When a 2D form of WSSe is calculated with WC (remark: doubtful), the ionisation energy is 5.82 eV. When TaZrS3Te (P3m1, no. 156) is calculated with optB88-vdW, the average DOS within approximately ±0.2 eV of the Fermi level is 0.836 states/eV per atom. When ordered Hf0.5Ti0.5Te2 (Cmmm, no. 65) is calculated with r2SCAN, the mean atomic volume is 30.6 Å³ per atom. When MgAg2CoF7 (Ima2, no. 46) is calculated with PBE+U, the maximum local spin moment is 3.200 Bohr magnetons. We ran SevenNet-0 (machine-learned potential) on Fe8CuNi3 (P-3m1, no. 164) and found that its ΔEf is 0.03 eV atom⁻¹. When SiGe (Pmm2) is calculated with PET-MAD-S 1.6 (machine-learned potential), the frequency of the lowest Γ-point optical mode (negative values denote imaginary frequencies) is 80.54 cm⁻¹. When PbSnO2 (P4mm, no. 99) is calculated with rev-vdW-DF2 (remark: without LO-TO splitting), the highest phonon wavenumber at q = 0 (without LO–TO splitting) is 425 cm⁻¹. We ran SevenNet-l3i5 (machine-learned potential) on LaLuGa2S6 (P4/mmm, no. 123) and found that its frequency of the lowest Γ-point optical mode (negative values denote imaginary frequencies) is -154.3 cm⁻¹.